cubic BaSrHf2O6 (Fm-3m, cubic) by PET-MAD-S 1.6 (machine-learned potential) → E − E(P4/mmm order, 33% unlike pairs) 4.514 meV/atom
tetragonal RuCoAl2 (I4_1/amd, tetragonal) by rSCAN (remark: doubtful: it includes the strain energy of another functional's geometry) → E − E(P4/mmm order, 33% unlike pairs) -11.16 meV/atom